RuZnO$_{4}$ [P2/c], temperature: 1200; PET-OMat, by classical dynamics; average coefficient of linear thermal expansion between 300 K and 1200 K from MD simulations using a universal machine-learning potential: 19.0 10⁻⁶/K
BiLa$_{2}$Te [I4$_{1}$/amd], temperature: 1200; PET-MAD, by classical dynamics; average coefficient of linear thermal expansion between 300 K and 1200 K from MD simulations using a universal machine-learning potential: 13.8 10⁻⁶/K